Simulation summary

crystal & system & functional & remark & minimum eigenvalue of the total (electronic + ionic) dielectric tensor & middle eigenvalue of ε$_{static}$ & largest principal zero-frequency dielectric constant \\
\hline
perovskite SrZrO3 with 2 Ta for Zr and 1 Sr vacancy in 8 formula units & lowest arrangement found, stress-free, space group P1, pseudocubic axes a ≤ b ≤ c, single domain at 0 K and fixed strain & r²SCAN+rVV10 with PBEsol's Born charges and ε∞ & this method missed its lab check; the cell is polar, so this may be a frozen ferroelectric's response & 36.8 & 42.4 & 45.7 \\
perovskite-type BaTiO$_{3}$/BaSnO$_{3}$ superlattice with (110) interfaces & 3 and 1 cation planes in turn, stress-free, space group Pmm2, pseudocubic axes a ≤ b, single domain at 0 K and fixed strain & DFT (LDA) & the same calculation in r2SCAN+rVV10 missed its lab check; the cell is polar, so this may be a frozen ferroelectric's response & 27.4 & 61.3 & 112 \\
perovskite modification of GdScO$_{3}$ & (110) film coherently strained by 0% in plane, P$\bar{1}$, pseudocubic frame with a ≤ b, monodomain at 0 K and fixed strain & DFT (LDA) & not checked against measurements & 20.9 & 25.2 & 27.5 \\
perovskite cell of 8 BaTiO$_{3}$ units with co-substitution of 4 Ba by Sr and 4 Ti by Hf & single stress-free SQS, space group P1, pseudocubic axes a ≤ b ≤ c, single-domain response at 0 K and constant strain & DFT-PBEsol & the same calculation in r2SCAN+rVV10 missed its lab check; the cell is polar, so this may be a frozen ferroelectric's response & 51.4 & 62.3 & 72.1 \\